MgBe2N2 (P-3m1) / r2SCAN / m_p* (large electron polaron) 0.843 m0 / large-polaron mass m_pol (holes) 1.816 m0 / electron Fröhlich coupling constant α 1.42 / binding energy of the large electron polaron 150.4 meV / dimensionless Fröhlich parameter α (holes) 1.78 / large hole polaron binding energy 189.7 meV